Computed values

When BaMg3Se4 in Pm-3m is calculated with r2SCAN meta-GGA, the harmonic average of the effective mass of holes over crystal directions is 0.394 m_e.

When LaLuCu2O2Se2 in P4mm (+2% biaxial strain in the (100) plane) is calculated with r2SCAN meta-GGA, the total energy per atom referenced to zero strain is 6.950 meV/atom and the avg. in-plane stress (+ = tension) is 3.195 GPa.

We ran r2SCAN meta-GGA on AuSn2In in I-4m2, tetragonal and found that its ρ0λ within the basal plane is 12.21 10⁻¹⁶ Ω m² and its ρλ product along [001] is 8.699 10⁻¹⁶ Ω m².

When RbMgAgTe2 in I-4m2 (+1% uniaxial strain along [001]) is calculated with DD-r2SCANH, the calculated energy gap is 2.95 eV.

We ran HSEsol on LaLuAg2Cu2Zn6 in Imm2 and found that its density of states N(E) averaged over approximately EF ± 0.4 eV is 0.385 states/eV per atom.

When HfTaTi3Ir in R3m, rhombohedral is calculated with HSE06 hybrid DFT, the calculated energy gap is 0.00 eV.

When BeHgZnS3 in Imm2 (-1.5% biaxial strain in the (100) plane) is calculated with r2SCAN meta-GGA, the total energy per atom referenced to zero strain is 4.004 meV/atom and the avg. in-plane stress (+ = tension) is -2.194 GPa.

We ran r2SCAN meta-GGA on TiGe3C4 in P3m1, trigonal and found that its conduction-band effective mass is 0.64 m_e.

We ran r2SCAN+SOC on TaNb5S6 in P-31m, trigonal (+3% biaxial strain in the (0001) plane) and found that its atomic volume is 16.1 Å³ per atom.

When GeSi5 in P3m1 is calculated with DFT (PBEsol) (remark: without LO-TO splitting), the highest phonon wavenumber at q = 0 (without LO–TO splitting) is 497 cm^-1.

We ran HSE06 hybrid DFT on LaY3Fe4C4 in I4mm, tetragonal and found that its atomic volume is 15.3 Å³ per atom.

When AlNbO4 in P2/c, monoclinic (-1% biaxial strain in the (100) plane) is calculated with DFT (PBEsol), the static dielectric constant is 22.0. Experiment gives unstrained AlNbO4 (C2/m) a static permittivity of 12 (ceramic, microwave frequency).

We ran TASK on AgAlSiS4 in I-4 and found that its calculated energy gap is 3.63 eV.

We ran SevenNet-0+D3(BJ) (machine-learned potential) on Sc2Ti2O7 in C2/m and found that its enthalpy of formation is -3.35 eV per atom.

When V5Au in Cmmm, orthorhombic is calculated with r2SCAN meta-GGA, the D_calc is 9.041 g/cm³, the average nearest-neighbor distance is 2.497 Å, the cell parameter a is 4.411 Å, the lattice parameter b is 12.26 Å, the lattice parameter c is 3.067 Å and the mean distance between the gold site and the 14 closest atoms is 2.829 Å.

We ran DFT (PBEsol) on ordered CdS0.5Te0.5 in P3m1, trigonal and found that its atomic volume is 29.3 Å³ per atom.

When Nb2FeZn3 in R-3m, rhombohedral is calculated with DFT (PBEsol), the S-wave velocity of the polycrystalline material is 3.196 km/s and the elastic-constant Debye temperature TD is 439.0 K.

When NiAgIn4 in P4/mmm (at 6 GPa) is calculated with DFT (PBEsol), the lowest zone-center optical phonon frequency (negative if imaginary) is 86.16 cm^-1.

When Mg2CoZn2Ag in C2/m, monoclinic is calculated with HSE06 hybrid DFT, the lowest zone-center optical phonon frequency (negative if imaginary) is 62.06 cm^-1.

We ran DFT (PBEsol) on LaMg2Zn2 in C2/m and found that its D_calc is 4.619 g/cm³, its average nearest-neighbor distance is 2.712 Å, its cell parameter a is 11.45 Å, its lattice parameter b is 3.877 Å, its lattice parameter c is 5.306 Å and its lattice angle β of the conventional cell is 103.7 °.

When TaNb2Cr2Mo in Cmmm, orthorhombic (+1.2% biaxial strain in the (010) plane) is calculated with CHGNet 0.3.0 (machine-learned potential), the lowest zone-center optical phonon frequency (negative if imaginary) is 38.26 cm^-1.

We ran MACE-MPA-0 (machine-learned potential) on ordered Nb0.5Ta0.5WSi in Fmm2, orthorhombic and found that its VRH shear modulus G is 110.3 GPa, its VRH Young's modulus is 290.7 GPa, its Poisson's ratio (Voigt–Reuss–Hill average) is 0.317, its longitudinal acoustic velocity (polycrystalline average) is 5.668 km/s, its S-wave velocity of the polycrystalline material is 2.932 km/s and its elastic-constant Debye temperature TD is 395.8 K.

We ran HSE06 hybrid DFT on Ba3Pd3Zn3Ga2Si in Cm, monoclinic and found that its enthalpy of formation is -0.57 eV per atom.

When ordered Mg0.5Zn0.5Se in P-4m2, tetragonal is calculated with DFT (PBEsol), the lowest zone-center optical phonon frequency (negative if imaginary) is 70.06 cm^-1, the orientation-averaged phonon thermal conductivity at 300 K is 12.59 W/m-K, the lattice thermal conductivity κ⊥ (normal to c) at 300 K is 13.31 W/m-K, the κL along the c axis at 300 K is 11.15 W/m-K and the average lattice thermal conductivity of the isotopically pure crystal at 300 K is 13.20 W/m-K.

When ordered Sr0.25Ca0.75Ge in Cm, monoclinic is calculated with HSE06 hybrid DFT, the density of states N(E) averaged over approximately EF ± 0.2 eV is 0.310 states/eV per atom.

We ran HSE06 hybrid DFT on ordered NaMgP0.5Sb0.5 in P4mm, tetragonal and found that its calculated min. direct gap is 1.497 eV.

We ran PET-OMat-S (machine-learned potential) on CuPt2Zn in I-4m2, tetragonal and found that its C44 is 47.44 GPa, its Poisson's ratio (Voigt–Reuss–Hill average) is 0.401, its longitudinal acoustic velocity (polycrystalline average) is 3.848 km/s, its S-wave velocity of the polycrystalline material is 1.564 km/s and its elastic-constant Debye temperature TD is 216.6 K.

We ran HSE06 hybrid DFT on Ag3NbS3Se in R3m, rhombohedral and found that its calculated energy gap is 2.50 eV.

When BaYCuS3 in Cmcm, orthorhombic is calculated with DFT (PBEsol), the calculated min. direct gap is 1.263 eV.

We ran PET-OMat-S (machine-learned potential) on LiCuS in P63/mmc, hexagonal (remark: without LO-TO splitting) and found that its highest phonon wavenumber at q = 0 (without LO–TO splitting) is 356 cm^-1.

We ran HSE06+D3(BJ) on NbCdBr4 in C2/m, monoclinic and found that its calculated energy gap is 0.00 eV.

When Ba2MgF6 in I4/mmm, tetragonal (-0.75% biaxial strain in the (001) plane) is calculated with DFT (PBEsol), the total energy per atom referenced to zero strain is 0.626 meV/atom and the avg. in-plane stress (+ = tension) is -0.929 GPa.